First-principles data

Crystal & Symmetry & System & Functional & Remark & Result & experiment \\
\hline
Al5PAs4 & R3m & neutral P interstitial, 30-atom cell, from the pure elements & GGA-PBEsol & doubtful: it includes the strain energy of another functional's geometry & E_form 2.28 eV & - \\
lead sulphite & #62 & - & GGA-PBEsol & - & ΔH_f -1.36 eV atom⁻¹ & formation enthalpy = -657 kJ/mol (298.15 K) \\
Fe2PtNi & #47 & - & PET-OMat-S (machine-learned potential) & without LO-TO splitting & highest-frequency Γ mode without LO–TO splitting 242 cm⁻¹ & - \\
YScInN3 & #156 & neutral Sc monovacancy (site 2 of 2), cell size N_atoms = 36 & HSE06 & - & theoretical largest energy gap near the Fermi level 2.123 eV; theoretical energy separation between the highest filled and lowest empty states 0.000 eV; largest local spin magnetic moment μ_spin 0.372 μB & - \\